Calculated properties

r²SCAN on HSE06 geometries predicts that the point defect O(N) in zinc-blende BN (charge 0, spin 1/2, about Td symmetry, nucleus: B with 4 N at 1.56 to 1.58 Å, 2.49 Å from the atom with the most spin, mean of 12 alike) (remark: this charge is never the stable one; may not be the lowest state of this charge; not fully relaxed; the cell is far too small for this state; in a test radical the isotropic part was over 25% off the all-electron value) has an isotropic ¹¹B hyperfine coupling a of 1.23 MHz and an axial ¹¹B hyperfine coupling b (A∥ = a + 2b) of 0.38 MHz.